First-principles data

crystal	symmetry	case	measured	theory	result
Mg<sub>2</sub>SnGeN<sub>4</sub>	Pmn2<sub>1</sub>, orthorhombic	uniaxial strain ε = -0.5% along [100]	-	r2SCAN	longest Ge bond length in the first coordination shell 1.879 Å; mean transverse strain ε<sub>trans</sub> 0.121 %
CsC<sub>8</sub> (cesium graphite)	P6/mmm, hexagonal	-	CsC8 (phase not stated): formation enthalpy = -0.0973 eV/atom (from graphite and excess metal)	r2SCAN+rVV10	E<sub>form</sub> -0.13 eV atom⁻¹
TaMo	Cmme, orthorhombic	-	-	r2SCAN+SOC	E<sub>form</sub> -0.08 eV atom⁻¹
Ti<sub>6</sub>BP<sub>2</sub>	P-62m, hexagonal	-	-	LDA	density of states within about 0.2 eV of the Fermi energy 0.358 states/eV per atom